Within SevenNet-0+D3(BJ) (machine-learned potential), Sc4O4I3Br (Cm, no. 8) is found to have a min. optical phonon freq. at Γ (imag. as negative) of 26.91 cm^-1.

Within MACE-MPA-0 (machine-learned potential), InGaBAlP4 (Pm) (-3.6% uniaxial strain along [001], other dimensions held) is found to have a min. optical phonon freq. at Γ (imag. as negative) of 65.12 cm^-1.

Within DFT (LDA), TiTeHI (R3m, no. 160) is found to have a min. optical phonon freq. at Γ (imag. as negative) of 96.72 cm^-1.

CsAlBiH (P3m1, no. 156) was studied in SG4, where its min. optical phonon freq. at Γ (imag. as negative) equals 58.13 cm^-1.

AgMnO2 (C2/m, no. 12) (under biaxial strain of +2% in the (100) plane, other dimensions fixed) was studied in DFT (r2SCAN) (remark: not the ground state), where its min. optical phonon freq. at Γ (imag. as negative) equals 82.69 cm^-1.

Within DFT (r2SCAN), Cs5H3F2 (C2/m) (+1.2% biaxial strain in the (001) plane) is found to have a min. optical phonon freq. at Γ (imag. as negative) of 35.17 cm^-1, an average ε∞ of 2.620 and a n_avg (long-wavelength limit, mean over directions) of 1.619.

ZrHf2Mo (P4/mmm, no. 123) was studied in hybrid DFT (HSE06), where its min. optical phonon freq. at Γ (imag. as negative) equals 58.44 cm^-1.

Within optB88-vdW, δ-Pd2Al3 (P-3m1) is found to have a min. optical phonon freq. at Γ (imag. as negative) of 128.6 cm^-1.

Within r2SCAN+D4, Ba2LaAgF8 (I4/mmm) is found to have a min. optical phonon freq. at Γ (imag. as negative) of 48.51 cm^-1, an average ε∞ of 2.427, a n_avg (long-wavelength limit, mean over directions) of 1.558 and a birefringence Δn (ne − no) of 0.000.

Y3Au2In (P4/mmm, no. 123) ((100)-plane biaxial strain: -1%) was studied in DFT-PBEsol, where its min. optical phonon freq. at Γ (imag. as negative) equals 47.47 cm^-1.

Within PET-OMat-S (machine-learned potential), LaZrC (Pmmn, no. 59) is found to have a min. optical phonon freq. at Γ (imag. as negative) of 81.74 cm^-1.

B-V2O5 (C2/c) (+1.5% biaxial strain in the (010) plane) was studied in DFT-PBEsol, where its min. optical phonon freq. at Γ (imag. as negative) equals 98.10 cm^-1, its average ε∞ equals 8.976 and its n_avg (long-wavelength limit, mean over directions) equals 2.996. Experimentally, unstrained V2O5 (Pmmn) has an electronic permittivity of 4 and a refractive index of 2.42.

Within LDA+SOC, Rh2CuPb (Fm-3m) is found to have a min. optical phonon freq. at Γ (imag. as negative) of 154.1 cm^-1.

SrGa2O4 (P21, no. 4) was studied in DFT (r2SCAN), where its min. optical phonon freq. at Γ (imag. as negative) equals 65.89 cm^-1, its average ε∞ equals 3.167 and its n_avg (long-wavelength limit, mean over directions) equals 1.780.

Within DFT (r2SCAN), LiHg2BSe4 (I-4, no. 82) (under biaxial strain of +3% in the (001) plane, other dimensions fixed) is found to have a min. optical phonon freq. at Γ (imag. as negative) of 27.99 cm^-1.

Within MACE-MPA-0 (machine-learned potential), Y2AgC (R-3m, no. 166) is found to have a min. optical phonon freq. at Γ (imag. as negative) of 66.69 cm^-1.

Within PET-OMAD-S (machine-learned potential), InGa2B2P5 (R3m) is found to have a min. optical phonon freq. at Γ (imag. as negative) of 52.49 cm^-1.

Within DFT (r2SCAN), BeZnSi2As4 (I-4, no. 82) is found to have a min. optical phonon freq. at Γ (imag. as negative) of 102.0 cm^-1.

stannite Ag2ZnSnS4 ((001)-plane biaxial strain: +0.5%) was studied in WC, where its min. optical phonon freq. at Γ (imag. as negative) equals 33.57 cm^-1.

Ga2AlTe3 (C2/m, no. 12) (ε = +2.4% along [010], all other strain components zero) was studied in rVV10, where its min. optical phonon freq. at Γ (imag. as negative) equals 39.52 cm^-1.

Within DFT-PBEsol, Cs2PdBr4 (I4/mmm, no. 139) is found to have a min. optical phonon freq. at Γ (imag. as negative) of 23.71 cm^-1, an average ε∞ of 2.994 and a n_avg (long-wavelength limit, mean over directions) of 1.730.

La4NiPt3Si4 (C2, no. 5) was studied in DFT-PBEsol, where its min. optical phonon freq. at Γ (imag. as negative) equals 62.47 cm^-1.

ordered InP0.75Sb0.25 (P3m1, no. 156) was studied in DFT (r2SCAN), where its min. optical phonon freq. at Γ (imag. as negative) equals 32.68 cm^-1.

chalcopyrite CdGeP2 (I-42d) (-1% biaxial strain in the (001) plane) was studied in DFT-PBEsol, where its min. optical phonon freq. at Γ (imag. as negative) equals 59.40 cm^-1.

Within r2SCAN+D3(BJ), PtSSe (P3m1, no. 156) (at 2 GPa) is found to have a min. optical phonon freq. at Γ (imag. as negative) of 31.72 cm^-1.

Ti2CuGe (P4/mmm) (+1% biaxial strain in the (001) plane, other dimensions held) was studied in optB88-vdW (remark: doubtful: differences from other cells or methods may come from unequal k-meshes, smearings or other settings), where its min. optical phonon freq. at Γ (imag. as negative) equals 97.05 cm^-1.

Within hybrid DFT (HSE06), 15R-SiC (R3m, no. 160) (under biaxial strain of +1.6% in the (11-20) plane, other dimensions fixed) is found to have a min. optical phonon freq. at Γ (imag. as negative) of 168.0 cm^-1.

AuMg4 (I4/mmm) was studied in DFT (r2SCAN), where its min. optical phonon freq. at Γ (imag. as negative) equals 85.79 cm^-1.

Cd3Zn4Se7 (R3m, no. 160) ((0001)-plane biaxial strain: -2%) was studied in hybrid DFT (HSE06), where its min. optical phonon freq. at Γ (imag. as negative) equals 21.93 cm^-1.

GdFe2Si2 (I4/mmm, no. 139) (keeping the LaFe2Si2 lattice) was studied in SevenNet-l3i5 (machine-learned potential), where its min. optical phonon freq. at Γ (imag. as negative) equals 90.99 cm^-1.

Within DFT (r2SCAN), GaAl4N2As3 (R3m, no. 160) ((0001)-plane biaxial strain: +0.75%) is found to have a min. optical phonon freq. at Γ (imag. as negative) of 52.25 cm^-1.

Within DFT-PBEsol, CaTiN2 (P4/nmm, no. 129) is found to have a min. optical phonon freq. at Γ (imag. as negative) of 126.5 cm^-1.